a-GaZnO (Ga:Zn = 2:1), O atom (bonded to 3 Ga at 1.84 to 2.10 Å), defect-free quenched configuration #8
functional: LAK on r2SCAN geometries
remark: such values missed their lab check; a learned potential made the glass
¹⁷O quadrupolar coupling constant C_Q: 4.61 MHz

amorphous In-Zn oxide (In:Zn = 5:1), O atom (bonded to 4 In; 3.35 Å from the defect) at interstitial H (charge -1; as H on metal; nearest metals In at 1.9 Å, In at 1.9 Å, In at 3.2 Å, In at 3.2 Å and In at 3.5 Å)
functional: HSE06 on r2SCAN geometries
remark: such values missed their lab check; a learned potential made the glass; usually not the lowest form at this charge; includes a lasting rearrangement of the glass
¹⁷O quadrupolar coupling constant C_Q: 4.41 MHz

amorphous indium gallium zinc oxide with an atomic ratio of In:Ga:Zn = 1:3:6, O atom (bonded to 1 Ga and 3 Zn; 2.52 Å from the defect) at an O vacancy with one H 4.2 Å away (charge -1; as H on metal; the missing O was bonded to 1 Ga and 3 Zn; the metals nearest to the vacant site are Zn at 1.4 Å, Zn at 1.4 Å, Zn at 1.6 Å, Zn at 3.4 Å and Zn at 3.4 Å)
functional: HSE06 on r2SCAN geometries
remark: such values missed their lab check; a learned potential made the glass; metals trap two of the electrons, and in HSE06 such forms are almost never as stable as charge +1; the sign means little, as η is near 1
¹⁷O quadrupolar coupling constant C_Q: 3.42 MHz

amorphous In-Ga-Zn oxide (In:Ga:Zn = 3:2:1), O atom (bonded to 3 In and 1 Ga at 1.99 to 2.28 Å), defect-free, quenched sample 8
functional: r2SCAN with semicore states
remark: such values missed their lab check; a learned potential made the glass; the sign means little, as η is near 1
¹⁷O quadrupolar coupling constant C_Q: -3.13 MHz